DFT results

## LaNi3GaB (P-31m)
HSE06 hybrid DFT results
electronic density of states near the Fermi level (within about 0.4 eV): 0.485 states/eV per atom

## La4Pt3Ag (Pmm2), substitutional zinc on the silver site, 1 in 4
r2SCAN meta-GGA results
energy of substitution: -0.1 eV

## (100) LaRhPF surface (P4/nmm), 7.8 Å film
DFT (PBEsol) results
E_surf: 1.2 J m-2

## LaCu4In (F-43m), substitutional yttrium on the lanthanum site, 25% Y
HSE06 hybrid DFT results
theoretical energy separation between the highest filled and lowest empty states: 0.000 eV

## BeGePAs (I212121), substitutional carbon on the phosphorus site, 1 in 16
DFT (PBEsol) results
remark: doubtful
energy of substitution: 2.3 eV

## Cu2TiSeTe2 (Cmc21)
HSE06 hybrid DFT results
theoretical energy band gap: 0.0 eV

## ScTi3 (P63/mmc), neutral missing titanium atom, 24-atom cell
HSE06 hybrid DFT results
electronic density of states near the Fermi level (within about 0.4 eV): 0.780 states/eV per atom

## Ru3CoAgAl5 (Cm), substitutional palladium on the ruthenium site (next to 1 Ag, 7 Al, 2 Co and 4 Ru), 1 in 9
PET-OMat-S (machine-learned potential) results
energy of substitution: -0.2 eV

## Y2Pd6B (R-3m), (0001) surface, 13.9 Å film
HSE06 hybrid DFT results
remark: doubtful: it includes the strain energy of another functional's geometry
E_surf: 1.3 J m-2

## ZnBi2MnO6 (R3), neutral hydrogen interstitial defect, 30-atom cell, from the pure elements
HSE06 hybrid DFT results
E_f: -0.4 eV

## Sc2Pd3Al (P-3m1), substitutional indium on the aluminum site, 1 in 8
GAM results
electronic density of states near the Fermi level (within about 0.4 eV): 0.649 states/eV per atom

## WSSe (P-6m2), substitutional bromine on the sulfur site, 1 in 8
MACE-MPA-0+D3(BJ) (machine-learned potential) results
energy of substitution: 0.9 eV

## LiSc2NbO6 (R3), substitutional molybdenum on the niobium site, 1 in 4
HISS results
remark: doubtful: differences from other cells or methods may come from unequal k-meshes, smearings or other settings
maximum local spin moment: 0.568 μ_B

## germanium diarsenide (GeAs2) (C2/m)
DFT (PBEsol) results
remark: doubtful: the cells may differ in a second way, such as a distortion that only some of them made, so their differences needn't come from the stated change
a-axis length: 3.796 Å
b-axis length: 3.779 Å

## CaNiAgGe (P4/nmm)
DFT-LDA results
remark: doubtful: it includes the strain energy of another functional's geometry
formation energy per atom: -0.4 eV per atom

## Hf3Ta3W2C8 (P2/m)
HSE06 hybrid DFT results
formation energy per atom: -0.6 eV per atom